Simulation summary

Within DFT (r2SCAN), Sc4As3P [Pm-3m] (remark: doubtful: it includes the strain energy of another functional's geometry) is found to have a ΔH_mix relative to ScAs (Fm-3m) and ScP (Fm-3m) of 8.004 meV atom⁻¹.